Simulation summary

SrSc4Zn5 (space group P4/mmm, #123) was studied in DFT-PBEsol, where its density of states N(E) averaged over approximately EF ± 0.2 eV equals 0.829 states/eV per atom.

Within hybrid DFT (HSE06), the (100) surface of BaPt2Zn2 (space group I4/mmm) (4.3 Å film) is found to have a density of states N(E) averaged over approximately EF ± 0.2 eV of 0.384 states/eV per atom.

the Hf2WTiO8(100) surface (space group Imm2, #44) (film 10.0 angstroms in thickness) was studied in DFT-PBEsol, where its density of states N(E) averaged over approximately EF ± 0.2 eV equals 0.260 states/eV per atom, its spin polarisation near the Fermi level equals 74.68 % and its largest single-site spin moment (m_max) equals 0.772 Bohr magnetons.

Within DFT-PBEsol, the (110) surface of Pd2Au8Ag (space group C2/m) (7.8 Å film) is found to have a density of states N(E) averaged over approximately EF ± 0.2 eV of 0.313 states/eV per atom.

the Zr2VCN2(010) surface (space group Imm2, #44) (film 9.0 angstroms in thickness) was studied in AM05, where its density of states N(E) averaged over approximately EF ± 0.2 eV equals 0.379 states/eV per atom.

the Sc2AuAl3(10-10) surface (space group P6_3/mmc, #194) (film 13.9 angstroms in thickness) was studied in hybrid DFT (HSE06), where its density of states N(E) averaged over approximately EF ± 0.2 eV equals 0.554 states/eV per atom.

Mg3PtPd2Ga3 (space group P-62m, #189) was studied in DFT (r2SCAN) (remark: doubtful), where its density of states N(E) averaged over approximately EF ± 0.2 eV equals 0.271 states/eV per atom.

MoRu7 (space group P-6m2, #187) was studied in DFT-PBEsol, where its density of states N(E) averaged over approximately EF ± 0.2 eV equals 0.866 states/eV per atom, its Hill-averaged shear modulus GH equals 190.2 GPa, its aggregate Young's modulus Y (VRH) equals 479.8 GPa, its elastic modulus C11 equals 579.9 GPa, its elastic modulus C12 equals 220.8 GPa and its elastic modulus C13 equals 186.3 GPa.

the YRhAl4Ge2(11-20) surface (space group R-3m, #166) (film 10.2 angstroms in thickness) was studied in DFT (r2SCAN) (remark: doubtful), where its density of states N(E) averaged over approximately EF ± 0.2 eV equals 0.307 states/eV per atom.

Within DFT (LDA), the TiCo2P2(11-20) surface (space group P-3m1, #164) (film 7.2 angstroms in thickness) is found to have a density of states N(E) averaged over approximately EF ± 0.2 eV of 1.060 states/eV per atom.

Within rVV10, an ultrathin sheet of NiNb2S4Se2 (space group C2/m, #12) (2 layers thick) is found to have a density of states N(E) averaged over approximately EF ± 0.2 eV of 0.205 states/eV per atom.

the Sc2TeSe(11-20) surface (space group P-6m2, #187) (film 7.7 angstroms in thickness) was studied in r²SCAN+SOC, where its density of states N(E) averaged over approximately EF ± 0.2 eV equals 0.756 states/eV per atom.

the Zr2Co2Au(101) surface (space group P4/mbm, #127) (film 10.3 angstroms in thickness) was studied in DFT-PBEsol, where its density of states N(E) averaged over approximately EF ± 0.2 eV equals 0.841 states/eV per atom.

Within hybrid DFT (HSE06), the Ca2Pt2Sn(100) surface (space group Immm, #71) (film 6.7 angstroms in thickness) (remark: doubtful) is found to have a density of states N(E) averaged over approximately EF ± 0.2 eV of 0.479 states/eV per atom.

the RhAg2Zn5(100) surface (space group I4/mmm, #139) (film 9.8 angstroms in thickness) was studied in hybrid DFT (HSE06), where its density of states N(E) averaged over approximately EF ± 0.2 eV equals 0.195 states/eV per atom.

the NaO3(110) surface (space group Imm2, #44) (film 13.4 angstroms in thickness) was studied in DFT-PBEsol (remark: doubtful: the cells may differ in a second way, such as a distortion that only some of them made, so their differences needn't come from the stated change), where its density of states N(E) averaged over approximately EF ± 0.2 eV equals 0.289 states/eV per atom.